According to HSE, a (001)-oriented slab of Au2Ag3Zn6 (about 10 Å thick (on the ordered crystal's own axes), with Pt for the outermost Au) has a work function of 4.6 eV.
At the HSE level, IrCoNi2Al4 (100) in I4mm (6.0 Å film) shows a work function of 4.9 eV.
According to GGA-PBEsol, ZrPd6Au2 (100) in C2/m (8.4 Å film) has a work function of 4.9 eV.
According to HSE, CrRh2 (010) in Cmcm (6.8 Å film) has a work function of 4.9 eV.
At the GGA-PBEsol level, the (110) surface of Y2ScAg in P4/mmm (4.9 Å film) shows a work function of 2.9 eV.
According to HSE, the (100) surface of WNiAl in Cmmm (8.1 Å film) has a work function of 4.5 eV.
According to GGA-PBEsol, a (110)-oriented surface of neptunium monotelluride (NpTe) in Pm-3m (15.7 Å film) has a work function of 3.3 eV.
According to r²SCAN, a (110)-oriented slab of LaY4Au5 (about 10 Å thick, with Ag for the outermost Au) has a work function of 3.3 eV.
According to r2SCAN+SOC, V8Mo (101) in I4/mmm (8.5 Å film) has a work function of 3.9 eV.
At the HISS level, LaRhIn2 (001) in Cmcm (11.9 Å film) shows a work function of 4.0 eV.
According to r²SCAN, a (10-11)-oriented surface of aluminum diboride (AlB2) in P6/mmm (14.2 Å film) (remark: doubtful) has a work function of 4.4 eV.
According to GGA-PBEsol, ZrNbAlC (11-20) in P-6m2 (4.8 Å film) has a work function of 3.6 eV.